{"formula": "Ca2SnS4 (calcium tin sulfide)", "sg": "No. 63", "xc": "TASK", "TASK-calculated energy separation between the lowest direct gap and the fundamental gap [eV]": 0.06}
{"formula": "vanadium oxyphosphate", "sg": "No. 11", "xc": "TASK", "TASK-calculated energy separation between the lowest direct gap and the fundamental gap [eV]": 0.00}
{"formula": "calcium pyroantimonate", "sg": "No. 227", "xc": "TASK", "TASK-calculated energy separation between the lowest direct gap and the fundamental gap [eV]": 0.00}